| Crystal | Space group | Method | Remark | E_form [eV per atom] |
|---|---|---|---|---|
| monoclinic Mn1 Pt1 S2 Se2 | P2/m | r2SCAN+rVV10 | not the ground state | -0.6 |
| triclinic Ba4 Ge4 Si1 Sn3 | P1 | GGA-PBEsol | - | -0.5 |